B2P2O7F2 (No. 148) | G₀W₀@r2SCAN | computed least direct gap by G0W0 with spin-orbit coupling 11.35 eV | computed excess of the least direct gap over the band gap by G0W0 with spin-orbit coupling 0.00 eV